HSE06 run on •In≡P2O dangling bond with an added Cl, near the HfO2/InP(001) interface with In termination, 1.0 Å into the InP from interface 2, the lower cation-terminated (001) face of InP against HfO2 (remark: one site in one model; a lower structure may be missing; the passivant also bonds to other atoms; this method missed its lab check) finished: transition level above valence band of InP (+2/0) = 0.49 eV
HISS run on vacant In site near the interface of Al2O3 with In-terminated InP(001), 6.5 Å into the InP from interface 1, the upper cation-terminated (001) face of InP against Al2O3, at a site bonded to 4 P (remark: one site in one model; a metastable level in HSE06; the defect moves or rebonds away from this site; not converged with the cell's size; the same calculation in HSE06 missed its lab check) finished: transition level above valence band of InP (+1/0) = 1.56 eV